Simulation summary

| compound | symmetry | case | functional | remark | result |
|---|---|---|---|---|---|
| Fe4SiGe3 | Cm | no spin | LDA | - | computed E_g 0.0 eV |
| Pt₃PdSe₈ | R3̄m, no. 166 | - | rev-vdW-DF2 | - | mean atomic volume 22 Å3/atom |
| LaGeTe₃ | P3̄1m, no. 162 | - | MACE-MPA-0+D3(BJ) (machine-learned potential) | - | mean atomic volume 34 Å3/atom |
| Al5Te6 | C2/m | on the lattice of In5Te6 | r2SCAN-L | - | density of states within about 0.4 eV of the Fermi energy 0.330 states/eV per atom |
| HgInPS | R3m, no. 160 | - | LDA | - | computed E_g 0.0 eV |
| C₆H₆IP | P2₁/m, no. 11 | ε_[010] = -2.4%, uniaxial | LDA | - | computed lowest direct band-gap energy E_dir 2.827 eV |
| K₂SI₃Br₃ | Fmm2, no. 42 | (001) biaxial strain, ε = +1.6% | HSE06 | - | electron effective mass 0.32 m₀ |
| BaCuCrF₆ | C2, no. 5 | - | r2SCAN | doubtful | electron effective mass 4.76 m₀ |
| PbCd5S6 | P3m1 | - | SCAN | doubtful: it includes the strain energy of another functional's geometry | E_form -0.7 eV atom⁻¹ |
| C₆H₆INO | P2₁, no. 4 | - | GAM | doubtful | electron effective mass 5.56 m₀ |
| RhLi7 | Fm-3m | - | PBEsol+DMFT | - | highest long-lived on-site d-electron moment in the paramagnetic (PM) phase 0.039 μB; largest instantaneous d-shell magnetic moment 0.987 μB; effective mass enhancement 1.043 |
| Ta₃B₄ | Immm, no. 71 | - | OFR2 | - | density of states within about 0.2 eV of the Fermi energy 0.264 states/eV per atom |
| Sc2Zn3Si | Fmmm | - | SCAN+rVV10 | doubtful: it includes the strain energy of another functional's geometry | E_form -0.5 eV atom⁻¹ |
| MoRu₅ | Cmmm, no. 65 | - | HSE06 | - | computed E_g 0.0 eV |
| SrBi₄O₆Br₂ | I4/mmm, no. 139 | - | HSE06+D3(BJ) | doubtful | computed lowest direct band-gap energy E_dir 1.022 eV |
| InGaB2P4 | C2 | C2 order | r2SCAN | - | E_form -0.1 eV atom⁻¹ |
| Ni6Cu5Al | Immm | +1% uniaxial strain along [010] | r2SCAN | - | mean atomic volume 11 Å3/atom |
| tetragonal tin monoxide | - | ε_[110] = +2.4%, uniaxial | rVV10 | - | energy difference ΔE with respect to the unstrained lattice 4.870 meV atom⁻¹; uniaxial stress (tension positive) 3.459 GPa |
| WPt2S4Se2 | P3m1 | - | vdW-DF-cx | doubtful: it includes the strain energy of another functional's geometry | E_form -0.5 eV atom⁻¹ |
| TiAu₄ | C2/m, no. 12 | - | r2SCAN | - | shortest Au–X distance (X any atom) 2.773 Å |
| xenon tetrafluoride (XeF₄) | I4/m, no. 87 | - | HSE06+D3 | - | computed E_g 5.3 eV |
| Sc₄C₃ | I4̄3d, no. 220 | (110) biaxial strain, ε = -2.4% | HSE06 | - | mean atomic volume 13 Å3/atom |
| Ag₅Se₂Cl | C2/m, no. 12 | biaxially strained by +2.4% in the (001) plane, cell otherwise fixed | PBEsol | doubtful: it relaxed to a cell whose proportions differ from the given one's by over 8% | directionally averaged hole effective mass (harmonic mean) 0.587 m₀; energy difference ΔE with respect to the unstrained lattice 9.375 meV atom⁻¹; average in-plane normal stress (+ tensile, − compressive) 2.980 GPa |
| ordered K₀.₅Na₀.₅TaO₃ | Amm2, no. 38 | - | PBEsol | - | computed lowest direct band-gap energy E_dir 2.320 eV |